Crystal  Space group  System  Theory  Result
gas-phase abstraction Ru(cymene)(tmm) + F → Ru(cyclo[C(CH(CH3)2)CHCHC(CH2)CHCH])(tmm) + HF  -  cymene: p-cymene, tmm: trimethylenemethane  ωB97X-D3(BJ)  C–H bond distance (reacting bond, first reactant) 1.10 Å; C-H Mayer BO (reacting bond, reactant 1) 0.96; net charge on the Ru atom in reactant 1 by Hirshfeld partitioning 0.34 e; first-reactant Hirshfeld net charge on the reacting C -0.10 e
ruthenium metal (Ru)  P63/mmc, no. 194  C_i-H_i defect pair, supercell size: 96 sites  r²SCAN  distance between the carbon and hydrogen atoms in the most energetically favorable arrangement found 4.26 Å
pre-reaction complex for the gas-phase abstraction reaction W(CH3)6 + OH → W(CH2)(CH3)5 + H2O  -  2S+1 = 2  ωB97X-D3(BJ)  C–H separation for the bond that undergoes scission in the reaction 1.10 Å; MBO(C–H) for the bond broken during the reaction 0.93; O–H distance (bond formed in the reaction) 2.33 Å; Mayer bond order for the oxygen–hydrogen bond established in the course of the reaction 0.00
reactant complex of the gas-phase abstraction Ta((CH3)3CN)(N(CH3)2)3 + OH → Ta((CH3)3CN)(CH3NCH2)(N(CH3)2)2 + H2O  -  2S+1 = 2  ωB97X-D3(BJ)  C–H separation for the bond that undergoes scission in the reaction 1.10 Å; MBO(C–H) for the bond broken during the reaction 0.95; O–H distance (bond formed in the reaction) 2.22 Å; Mayer bond order for the oxygen–hydrogen bond established in the course of the reaction 0.00
the transition state of the gas-phase abstraction Cu(acac)2 + NH2 → Cu(CH3C(O)CHC(CH2)O)(acac) + NH3  -  triplet path; acac: acetylacetonate  ωB97X-D3(BJ)  C···H separation in the bond undergoing cleavage 1.30 Å; Mayer bond order for the C-H bond being cleaved 0.57; r(N–H) for the bond being formed 1.29 Å; Mayer bond order of the forming N-H bond 0.50
transition state of the gas-phase abstraction Pt(CH3)2(cod) + Br → Pt(CH2)(CH3)(cod) + HBr  -  doublet path; cod: 1,5-cyclooctadiene  ωB97X-D3(BJ)  C···H separation in the bond undergoing cleavage 2.37 Å; Mayer bond order for the C-H bond being cleaved 0.04; r(Br–H) for the bond being formed 1.45 Å; Mayer bond order of the forming Br-H bond 0.84
the gas-phase abstraction Sc(Me-amd)Cp2 + CH3 → Sc(CH3NC(CH2)NCH3)Cp2 + CH4  -  Me-amd: N,N'-dimethylacetamidinate  ωB97X-D3(BJ)  C–H bond distance (reacting bond, first reactant) 1.10 Å; C-H Mayer BO (reacting bond, reactant 1) 0.94; net charge on the Sc atom in reactant 1 by Hirshfeld partitioning 0.42 e; first-reactant Hirshfeld net charge on the reacting C -0.10 e
the reactant complex of the gas-phase abstraction Ga(C2H5)3 + O → Ga(CH3CH)(C2H5)2 + OH  -  triplet  ωB97X-D3(BJ)  C–H separation for the bond that undergoes scission in the reaction 1.10 Å; MBO(C–H) for the bond broken during the reaction 0.94; O–H distance (bond formed in the reaction) 3.12 Å; Mayer bond order for the oxygen–hydrogen bond established in the course of the reaction 0.00
the reactant complex of the gas-phase abstraction Cu(P(CH3)3)(acac) + OH → Cu(CH3C(O)CHC(CH2)O)(P(CH3)3) + H2O  -  doublet; acac: acetylacetonate  ωB97X-D3(BJ)  C–H separation for the bond that undergoes scission in the reaction 1.10 Å; MBO(C–H) for the bond broken during the reaction 0.96; O–H distance (bond formed in the reaction) 5.06 Å; Mayer bond order for the oxygen–hydrogen bond established in the course of the reaction 0.00
the reactant complex of the gas-phase abstraction Rh(EtCp)(cod) + H → Rh(cyclo[C(CH2CH2)CHCHCHCH])(cod) + H2  -  doublet; cod: 1,5-cyclooctadiene  ωB97X-D3(BJ)  C–H separation for the bond that undergoes scission in the reaction 1.10 Å; MBO(C–H) for the bond broken during the reaction 0.96; H–H distance (bond formed in the reaction) 2.76 Å; bond order (Mayer) of the H-H bond created by the reaction 0.00
gas-phase abstraction Ir(acac)(cod) + CH3 → Ir(CH3C(O)CHC(CH2)O)(cod) + CH4  -  acac: acetylacetonate, cod: 1,5-cyclooctadiene  ωB97X-D3(BJ)  C–H bond distance (reacting bond, first reactant) 1.10 Å; C-H Mayer BO (reacting bond, reactant 1) 0.95; net charge on the Ir atom in reactant 1 by Hirshfeld partitioning 0.20 e; first-reactant Hirshfeld net charge on the reacting C -0.11 e
transition state of the gas-phase abstraction Sc(Me-amd)3 + H → Sc(CH3NC(CH3)NCH2)(Me-amd)2 + H2  -  doublet path; Me-amd: N,N'-dimethylacetamidinate  ωB97X-D3(BJ)  C···H separation in the bond undergoing cleavage 1.22 Å; Mayer bond order for the C-H bond being cleaved 0.68; interatomic distance of the nascent H-H bond 1.14 Å; Mayer bond-order index for the developing H-H bond 0.26